DFT results

orthorhombic potassium lanthanum nickel nitride (KLaNiN2) (Cmce, No. 64) | r²SCAN | calculated Eg 1.07 eV
Ag2ZrTiN2S2 (Pm) | r²SCANh | calculated Eg 1.72 eV
tetragonal magnesium indium nitride (Mg3InN3) (P41, No. 76) | r²SCAN | calculated Eg 1.03 eV
monoclinic NaMgZnTa2N5 (Cc, No. 9) | HSE | calculated Eg 3.70 eV
monoclinic erbium manganese oxide (Er7Mn8O24) (Pm, No. 6) | r²SCAN+U (remark: 4f levels left out) | calculated Eg 0.00 eV
triclinic Ba3Si2B6O16 (P-1, No. 2) | HSE | calculated Eg 7.37 eV
Ba2Mn2O5 (Ama2) | HSE | calculated Eg 3.13 eV
monoclinic CrSeS (C2/m, No. 12) | r²SCAN+rVV10 | calculated Eg 0.00 eV
Nb10V14GaSn7H2 (Pmmm) | r²SCAN | calculated Eg 0.00 eV
rhombohedral Li6Cd2O2(O2)3 (R3m, No. 160) | HSE | calculated Eg 0.00 eV
MnRu4AlB2 (P-6m2) | r²SCAN | calculated Eg 0.00 eV
Ba2Fe3O7 (Cmc21) | HSE | calculated Eg 2.58 eV